hybrid DFT (HSE06) run on tetragonal CaCrRuP2 in I-4m2, #119 finished: calculated VBM–CBM gap = 0.00 eV
r2SCAN+rVV10 run on rhombohedral RbTl2ErBr6 in R3, #146 finished: hole effective mass mh* in the (001) plane = 3.0 m_e, mh* along c = 14 m_e